Simulation summary

crystal & space group & theory & result \\
\hline
monoclinic Ca$_2$RhAs$_2$ & C2/m & r2SCAN meta-GGA & number of electrons in occupied 4d states per Rh atom 8.5; band center ε_4d − E$_F$ of occupied Rh states -2.79 eV; number of electrons in occupied 4s states per As atom 1.7; band center ε_4s − E$_F$ of occupied As states -11.05 eV; number of electrons in occupied 4p states per As atom 4.2; band center ε_4p − E$_F$ of occupied As states -3.03 eV \\
monoclinic Sr$_2$YPaN$_4$ & P2/m & r2SCAN meta-GGA & number of electrons in occupied 4d states per Y atom 1.5; centre of gravity of the occupied Y 4d states with respect to the top of the valence band -1.82 eV; number of electrons in occupied 6d states per Pa atom 2.0; centre of gravity of the occupied Pa 6d states with respect to the top of the valence band -2.32 eV; number of electrons in occupied 5f states per Pa atom 1.6; centre of gravity of the occupied Pa 5f states with respect to the top of the valence band -1.24 eV \\
monoclinic La$_3$CeNd$_2$N$_6$ & C2/m & r2SCAN meta-GGA & number of electrons in occupied 4f states per Ce atom 0.9; band center ε_4f − E$_F$ of occupied Ce states -1.75 eV; number of electrons in occupied 5d states per Nd atom 1.5; band center ε_5d − E$_F$ of occupied Nd states -2.53 eV; number of electrons in occupied 2p states per N atom 4.0; band center ε_2p − E$_F$ of occupied N states -2.44 eV \\
monoclinic Ag$_4$BiF$_7$ & C2/m & r²SCAN+rVV10 & number of electrons in occupied 2p states per F atom 5.7; centre of gravity of the occupied F 2p states with respect to the top of the valence band -4.04 eV \\
monoclinic La$_4$Ag$_2$C & C2/m & r2SCAN meta-GGA & number of electrons in occupied 5d states per La atom 2.1; band center ε_5d − E$_F$ of occupied La states -1.51 eV; number of electrons in occupied 4f states per La atom 0.1; band center ε_4f − E$_F$ of occupied La states -1.39 eV; number of electrons in occupied 4d states per Ag atom 9.7; band center ε_4d − E$_F$ of occupied Ag states -5.09 eV \\
monoclinic BaPb$_2$GeCl$_8$ & P2/m & r²SCAN+rVV10 & number of electrons in occupied 5p states per Ba atom 6.0; centre of gravity of the occupied Ba 5p states with respect to the top of the valence band -10.81 eV; number of electrons in occupied 6s states per Pb atom 2.0; centre of gravity of the occupied Pb 6s states with respect to the top of the valence band -5.92 eV; number of electrons in occupied 6p states per Pb atom 1.2; number of electrons in occupied 4s states per Ge atom 2.0 \\
rhombohedral Pa$_2$O$_4$Se & R-3m & r2SCAN meta-GGA & number of electrons in occupied 4p states per Se atom 4.4; centre of gravity of the occupied Se 4p states with respect to the top of the valence band -1.73 eV \\
rhombohedral Ba$_3$RhPt$_6$B$_2$ & R-3m & r2SCAN meta-GGA & number of electrons in occupied 2p states per B atom 2.6; band center ε_2p − E$_F$ of occupied B states -5.10 eV \\
tetragonal TiTa$_5$W$_2$ & I4/mmm & r2SCAN meta-GGA & number of electrons in occupied 3d states per Ti atom 2.8; band center ε_3d − E$_F$ of occupied Ti states -1.24 eV; number of electrons in occupied 5d states per Ta atom 4.0; band center ε_5d − E$_F$ of occupied Ta states -1.85 eV; number of electrons in occupied 5d states per W atom 5.0; band center ε_5d − E$_F$ of occupied W states -2.09 eV \\
Sc2Ni3Si2 & Pbam & r2SCAN meta-GGA & number of electrons in occupied 3d states per Sc atom 2.0; band center ε_3d − E$_F$ of occupied Sc states -2.22 eV; number of electrons in occupied 3d states per Ni atom 8.8; band center ε_3d − E$_F$ of occupied Ni states -2.25 eV; number of electrons in occupied 3p states per Si atom 3.2; band center ε_3p − E$_F$ of occupied Si states -3.79 eV \\
hexagonal CaPd$_2$B & P6$_2$22 & r2SCAN meta-GGA & number of electrons in occupied 4d states per Pd atom 9.3; band center ε_4d − E$_F$ of occupied Pd states -3.43 eV; number of electrons in occupied 2p states per B atom 2.5; band center ε_2p − E$_F$ of occupied B states -3.43 eV \\
Sc2Mo3Ge4 & Pnma & r2SCAN meta-GGA & number of electrons in occupied 3d states per Sc atom 1.9; band center ε_3d − E$_F$ of occupied Sc states -2.48 eV; number of electrons in occupied 4d states per Mo atom 5.5; band center ε_4d − E$_F$ of occupied Mo states -2.67 eV; number of electrons in occupied 4s states per Ge atom 1.3; band center ε_4s − E$_F$ of occupied Ge states -9.68 eV \\
tetragonal Pt$_6$InSb & P4/mmm & r2SCAN meta-GGA & number of electrons in occupied 5s states per Sb atom 1.7; band center ε_5s − E$_F$ of occupied Sb states -10.44 eV; number of electrons in occupied 5p states per Sb atom 2.9; band center ε_5p − E$_F$ of occupied Sb states -6.11 eV \\
monoclinic W$_5$Mo$_7$ & P2/m & r2SCAN meta-GGA & number of electrons in occupied 5d states per W atom 4.9; band center ε_5d − E$_F$ of occupied W states -3.13 eV; number of electrons in occupied 4d states per Mo atom 5.2; band center ε_4d − E$_F$ of occupied Mo states -3.05 eV \\
Ba2(PO4)Br & P21/c & r2SCAN meta-GGA & number of electrons in occupied 5p states per Ba atom 5.9; centre of gravity of the occupied Ba 5p states with respect to the top of the valence band -10.25 eV; number of electrons in occupied 3p states per P atom 1.0; centre of gravity of the occupied P 3p states with respect to the top of the valence band -4.32 eV; number of electrons in occupied 2p states per O atom 5.2; centre of gravity of the occupied O 2p states with respect to the top of the valence band -2.04 eV \\
Ag5AuTe6 & P-1 & r²SCAN+rVV10 & number of electrons in occupied 4d states per Ag atom 9.8; band center ε_4d − E$_F$ of occupied Ag states -4.53 eV; number of electrons in occupied 5d states per Au atom 9.6; band center ε_5d − E$_F$ of occupied Au states -4.70 eV; number of electrons in occupied 5s states per Te atom 1.9; band center ε_5s − E$_F$ of occupied Te states -11.48 eV \\
orthorhombic TiRhAu & Imm2 & r2SCAN meta-GGA & number of electrons in occupied 3d states per Ti atom 2.8; band center ε_3d − E$_F$ of occupied Ti states -2.33 eV; number of electrons in occupied 4d states per Rh atom 8.4; band center ε_4d − E$_F$ of occupied Rh states -2.55 eV; number of electrons in occupied 5d states per Au atom 9.6; band center ε_5d − E$_F$ of occupied Au states -4.90 eV \\
tetragonal Y$_2$Cu$_3$Ga$_5$ & P-4m2 & r2SCAN meta-GGA & number of electrons in occupied 4d states per Y atom 2.1; band center ε_4d − E$_F$ of occupied Y states -2.30 eV; number of electrons in occupied 3d states per Cu atom 9.7; band center ε_3d − E$_F$ of occupied Cu states -3.31 eV; number of electrons in occupied 4s states per Ga atom 1.1; band center ε_4s − E$_F$ of occupied Ga states -7.10 eV \\
hexagonal Hf$_3$RhPd$_2$Al$_3$ & P-62m & r2SCAN meta-GGA & number of electrons in occupied 3p states per Al atom 2.4; band center ε_3p − E$_F$ of occupied Al states -2.96 eV \\
tetragonal HfVNi$_2$Cu$_2$Al$_2$ & P-4m2 & r2SCAN meta-GGA & number of electrons in occupied 3d states per Cu atom 9.7; band center ε_3d − E$_F$ of occupied Cu states -3.96 eV; number of electrons in occupied 3p states per Al atom 2.7; band center ε_3p − E$_F$ of occupied Al states -3.70 eV \\
tetragonal La$_8$PdGe$_5$ & I-4 & r2SCAN meta-GGA & number of electrons in occupied 5d states per La atom 2.0; band center ε_5d − E$_F$ of occupied La states -1.81 eV; number of electrons in occupied 4f states per La atom 0.2; band center ε_4f − E$_F$ of occupied La states -1.29 eV; number of electrons in occupied 4d states per Pd atom 9.2; band center ε_4d − E$_F$ of occupied Pd states -3.38 eV \\
monoclinic C$_6$H$_6$N$_4$S$_2$ & P2$_1$/c & r²SCAN+rVV10 & number of electrons in occupied 3p states per S atom 3.8; centre of gravity of the occupied S 3p states with respect to the top of the valence band -4.21 eV \\
orthorhombic Ru$_2$Al & Cmcm & r2SCAN meta-GGA & number of electrons in occupied 4d states per Ru atom 7.3; band center ε_4d − E$_F$ of occupied Ru states -3.00 eV; number of electrons in occupied 3p states per Al atom 2.1; band center ε_3p − E$_F$ of occupied Al states -4.17 eV \\
AgSbF4 & I41md & r2SCAN meta-GGA & number of electrons in occupied 2p states per F atom 5.6; centre of gravity of the occupied F 2p states with respect to the top of the valence band -4.80 eV \\
tetragonal Ba$_2$Mg$_4$Sn$_3$Ge & P-4m2 & r2SCAN meta-GGA & number of electrons in occupied 5p states per Ba atom 6.0; band center ε_5p − E$_F$ of occupied Ba states -13.78 eV; number of electrons in occupied 5s states per Sn atom 1.7; band center ε_5s − E$_F$ of occupied Sn states -7.13 eV; number of electrons in occupied 5p states per Sn atom 4.1; band center ε_5p − E$_F$ of occupied Sn states -1.76 eV \\
Cs5BiF2 & Cmcm & r²SCAN+rVV10 & number of electrons in occupied 2p states per F atom 5.9; centre of gravity of the occupied F 2p states with respect to the top of the valence band -5.01 eV \\
Y4SiSb2 & I-42d & r²SCAN+rVV10 & number of electrons in occupied 4d states per Y atom 2.1; band center ε_4d − E$_F$ of occupied Y states -2.41 eV; number of electrons in occupied 3p states per Si atom 3.2; band center ε_3p − E$_F$ of occupied Si states -2.11 eV; number of electrons in occupied 5s states per Sb atom 1.5; band center ε_5s − E$_F$ of occupied Sb states -9.89 eV \\
cubic LaPd$_3$Rh$_4$O$_{12}$ & Im-3 & r2SCAN meta-GGA & number of electrons in occupied 4d states per Rh atom 7.1; band center ε_4d − E$_F$ of occupied Rh states -2.97 eV; number of electrons in occupied 2p states per O atom 4.8; band center ε_2p − E$_F$ of occupied O states -4.33 eV \\
monoclinic LaCuGa & C2/m & r2SCAN meta-GGA & number of electrons in occupied 4s states per Ga atom 1.2; band center ε_4s − E$_F$ of occupied Ga states -6.22 eV; number of electrons in occupied 4p states per Ga atom 2.3; band center ε_4p − E$_F$ of occupied Ga states -1.99 eV \\
LiAu2 & Cmcm & r2SCAN meta-GGA & number of electrons in occupied 5d states per Au atom 9.8; band center ε_5d − E$_F$ of occupied Au states -4.44 eV \\
orthorhombic SrLaAgTe$_2$Se & Cmcm & r²SCAN+rVV10 & number of electrons in occupied 4d states per Ag atom 9.8; centre of gravity of the occupied Ag 4d states with respect to the top of the valence band -4.11 eV; number of electrons in occupied 5d states per La atom 1.9; number of electrons in occupied 4f states per La atom 0.2; centre of gravity of the occupied La 4f states with respect to the top of the valence band -1.21 eV; number of electrons in occupied 5s states per Te atom 1.8 \\
trigonal CePrGeBr$_2$ & P3m1 & r²SCAN+rVV10 & number of electrons in occupied 5d states per Ce atom 1.8; centre of gravity of the occupied Ce 5d states with respect to the top of the valence band -2.64 eV; number of electrons in occupied 4f states per Ce atom 1.2; centre of gravity of the occupied Ce 4f states with respect to the top of the valence band -0.11 eV; number of electrons in occupied 5d states per Pr atom 1.9; centre of gravity of the occupied Pr 5d states with respect to the top of the valence band -2.53 eV \\